DFT results

When monoclinic Cd2 Mg2 S1 Te3 (Cm) is calculated with r2SCAN+D3(BJ) (remark: doubtful: it includes the strain energy of another functional's geometry), the mixing enthalpy with respect to Cm MgCdS2 and Cm MgCdTe2 is 10.07 meV/atom.